[RPBE] diffusion of the Si vacancy along the coincidence interface of tetragonal MoSi2(110) with bcc Ta(110), domain matching at 3:7 surface unit cells, 24.7° twist, Ta carrying strains of 1.4% and -3.1% (remark: the same calculation in r2SCAN missed its lab check; an idealized interface): segregation energy referenced to the identical defect in bulk MoSi2 (negative values favor segregation) = -0.11 eV
[GGA-PBEsol] diffusion of the interstitial O along the coincidence interface of tetragonal MoSi2(110) with Ti(0001), domain matching at 4:9 surface unit cells, 0.1° twist, Ti carrying strains of 2.8% and 2.5% (remark: the same calculation in r2SCAN missed its lab check; an idealized interface; the defect probably lies lower away from the interface): segregation energy referenced to the identical defect in bulk MoSi2 (negative values favor segregation) = -5.54 eV